DFT results

Ta3MoSi2C2 (P3m1) by DFT-r2SCAN => average volume per atom 13.5 Å^3/atom
TaVRh2 (P4/mmm) by r2SCAN+SOC => average volume per atom 14.5 Å^3/atom
Ag2AlBSe4 (I-4) by mBEEF => average volume per atom 22.0 Å^3/atom
MgLa2Y (P4mm), (001) biaxial strain, ε = -1.6% by DFT-HSE06 => average volume per atom 33.2 Å^3/atom